DFT results

[PET-OMat-S (machine-learned potential)] Al3GaSb4 (P-43m), at 3 GPa: cell volume per atom = 29 Å3/atom
[DFT-PBEsol] rhombohedral As₂FeAlSe₆ (R3m, #160): density = 4.732 g/cm³, mean nearest-neighbor separation = 2.414 Å, unit-cell edge length a = 6.843 Å, unit-cell parameter c = 18.34 Å, mean first-shell distance at the Se site = 2.469 Å
[DFT (LDA)] orthorhombic In₂O₂ClBr (Pmm2, #25), +2.25% shear strain between [100] and [001]: total energy per atom referenced to zero strain = 0.481 meV per atom, shear stress = 0.343 GPa
[DFT-PBEsol] cubic LuN₂ (Fm-3m, #225): cell volume per atom = 12 Å3/atom